First-principles data

At the DFT (PBE) level, Vac_Al^0 in cadmium indium aluminum oxide CdInAlO4 (R3m, #160) (28-atom cell) shows an average outward movement of the atoms coordinating the defect site of 0.211 angstrom and a maximum host-atom displacement of 0.253 angstrom.

According to DFT (PBE), a neutral Ga vacancy (site 2 of 2) in ScGa2AlO6 (R3) (40-atom cell) has an average outward movement of the atoms coordinating the defect site of 0.187 angstrom and a maximum host-atom displacement of 0.268 angstrom.

According to r²SCAN+D3(BJ), a neutral Al vacancy in AlPSe4 (C2) (36-atom cell) has an average outward movement of the atoms coordinating the defect site of -0.616 angstrom and a maximum host-atom displacement of 2.036 angstrom.

According to r2SCAN meta-GGA, Ga_In^0 (site 3 of 3) in indium gallium arsenide InGaAs2 (Amm2, #38) (32-atom cell) has an average outward movement of the atoms coordinating the defect site of -0.135 angstrom and a maximum host-atom displacement of 0.146 angstrom.

At the DFT (PBEsol) level, a neutral Zr vacancy in HfTiZr2O8 (C222) (36-atom cell) shows an average outward movement of the atoms coordinating the defect site of 0.233 angstrom and a maximum host-atom displacement of 0.610 angstrom.

According to r2SCAN meta-GGA, Mo_Te^0 (next to 3 Re) in MoRe3S4Te4 (R3m, #160) (48-atom cell) has an average outward movement of the atoms coordinating the defect site of 0.034 angstrom and a maximum host-atom displacement of 0.098 angstrom.

According to DFT (PBEsol), Vac_Ni^0 in lanthanum nickel germanide LaNi2Ge2 (I4/mmm, #139) (25-atom cell) has an average outward movement of the atoms coordinating the defect site of -0.069 angstrom and a maximum host-atom displacement of 0.107 angstrom.

According to DFT (PBEsol), Sr_Ba^0 (next to 8 Ba) in intermetallic Ba3Sr (Fm-3m, #225) (32-atom cell) has an average outward movement of the atoms coordinating the defect site of -0.014 angstrom and a maximum host-atom displacement of 0.014 angstrom.

According to DFT (PBEsol), Vac_K^0 in perovskite F3KMg (Pm-3m, #221) (40-atom cell) has an average outward movement of the atoms coordinating the defect site of 0.075 angstrom and a maximum host-atom displacement of 0.075 angstrom.

According to DFT (PBE), C_Si^0 (site 1 of 3) in C2SiSn (P3m1, #156) (36-atom cell) has an average outward movement of the atoms coordinating the defect site of -0.243 angstrom and a maximum host-atom displacement of 0.248 angstrom.

At the r2SCAN meta-GGA level, Sn_Cd^0 in cadmium tin telluride CdSn2Te3 (P-3m1, #164) (24-atom cell) shows an average outward movement of the atoms coordinating the defect site of 0.062 angstrom and a maximum host-atom displacement of 0.064 angstrom.

At the DFT-LDA level, Vac_O^0 (next to 2 Hf and 1 Ti) in hafnium tungsten titanium oxide Hf2WTiO8 (Cmmm, #65) (24-atom cell) shows an average outward movement of the atoms coordinating the defect site of -0.040 angstrom and a maximum host-atom displacement of 0.132 angstrom.